Simulation summary

NbCo$_{2}$Pb (space group Fm$\bar{3}$m) (same cell size and shape as NbCo$_{2}$Sn) was studied in HSE06 hybrid DFT, where its density of states within about 0.2 eV of the Fermi energy equals 0.205 states/eV per atom, its spin polarization near E$_{F}$ equals 98.05 % and its maximum site-projected spin moment equals 1.564 Bohr magnetons. Within BLYP, Ba$_{2}$CoZnSe$_{6}$ (space group Fm$\bar{3}$m) (remark: doubtful) is found to have a density of states within about 0.2 eV of the Fermi energy of 1.172 states/eV per atom. ZrSnPtSe$_{6}$ (space group P3m1) was studied in DFT-LDA, where its density of states within about 0.2 eV of the Fermi energy equals 0.177 states/eV per atom. Within DFT (PBEsol), Pb$_{5}$Ge$_{2}$Sn$_{3}$ (space group Imm2) (biaxially strained by +1% in the (010) plane) is found to have a density of states within about 0.2 eV of the Fermi energy of 0.225 states/eV per atom, an E$_{strained}$ − E$_{unstrained}$ of 1.260 meV atom⁻¹ and an average in-plane normal stress (+ tensile, − compressive) of 0.584 GPa.